First-principles data

PBE0 predicts that LiCl₂ (#2) has a calculated largest spacing between adjacent energy levels near the Fermi level of 4.934 eV and a calculated ε(lowest unoccupied) − ε(highest occupied) of 4.934 eV.
DFT-HSE06 predicts that a neutral Ag vacancy in ScAgSnS4 (Imma) (28-atom cell) has a calculated largest spacing between adjacent energy levels near the Fermi level of 0.995 eV and a calculated ε(lowest unoccupied) − ε(highest occupied) of 0.000 eV.
DFT-r2SCAN predicts that a neutral oxygen monovacancy (2-fold site) in K₂SrCr₂O₈ (#166) (52-site supercell) (remark: doubtful: the cell's symmetry or starting geometry may have kept it from a lower structure) has a calculated largest spacing between adjacent energy levels near the Fermi level of 1.781 eV and a calculated ε(lowest unoccupied) − ε(highest occupied) of 0.000 eV.
DD-RSH-CAM predicts that a neutral mercury monovacancy (site 4 of 4) in CdHg₄As₂I₄ (#4) (44-site supercell) has a calculated largest spacing between adjacent energy levels near the Fermi level of 1.408 eV and a calculated ε(lowest unoccupied) − ε(highest occupied) of 0.392 eV.